compound & space group & system & functional & remark & result \\
\hline
ordered Sn$_{0.5}$Ge$_{0.5}$SeS & P1 & - & r2SCAN+D3(BJ) & - & m$_h$* (harmonic average over directions) 0.572 m0; mixing enthalpy with respect to Pc GeSeS and Pc SnSeS 0.907 meV/atom \\
K$_2$Pd$_3$Te$_4$ & Fmmm & - & mTASK & - & m$_h$* (harmonic average over directions) 0.707 m0 \\
ordered Hg$_{0.4}$Zn$_{0.6}$S$_{0.4}$Te$_{0.6}$ & Imm2 & - & r²SCAN & doubtful: the gap is so narrow that the bands may be inverted & m$_h$* (harmonic average over directions) 0.123 m0 \\
AuAlS2 & C2/c & - & r2SCAN+SOC & - & m$_h$* (harmonic average over directions) 0.451 m0 \\
ordered In$_{0.75}$Ga$_{0.25}$Te$_{0.75}$Se$_{0.25}$ & Pm & - & r2SCAN+D3(BJ) & - & m$_h$* (harmonic average over directions) 0.246 m0; mixing enthalpy with respect to R3m In$_3$GaSe$_4$ and R3m In$_3$GaTe$_4$ 19.20 meV/atom \\
Ba2AuO2Br & R-3m & - & r2SCAN+D4 & doubtful & m$_h$* (harmonic average over directions) 4.453 m0 \\
NaSbSe$_2$ & C2/m & - & GGA-PBEsol & doubtful & m$_h$* (harmonic average over directions) 0.594 m0 \\
1T-SnSSe & - & 2D sheet, number of layers: 2 & rev-vdW-DF2 & - & m$_h$* (harmonic average over directions) 0.403 m0 \\
ordered W$_{0.5}$Mo$_{0.5}$S$_{1.5}$Te$_{0.5}$ & Pm & - & LDA & - & m$_h$* (harmonic average over directions) 1.026 m0 \\
SrYCuSTe$_2$ & Cmcm & - & MVS & - & m$_h$* (harmonic average over directions) 0.441 m0 \\
ordered BeGeP$_{0.5}$Sb$_{1.5}$ & C2 & - & r²SCAN & doubtful: the gap is so narrow that the bands may be inverted & m$_h$* (harmonic average over directions) 0.156 m0 \\
Mg2SiGeP2As2 & C2 & - & GGA-PBEsol & - & m$_h$* (harmonic average over directions) 0.269 m0; mixing enthalpy with respect to I212121 MgSiPAs and I212121 MgGePAs -0.429 meV/atom \\